{"formula": "NbTaPdS6", "case": "ultrathin sheet, strained +3% along both in-plane axes", "xc": "GGA-PBE", "work function Φ [eV]": 5.6}
{"formula": "TaS2", "case": "ultrathin sheet", "xc": "r²SCAN", "work function Φ [eV]": 6.1}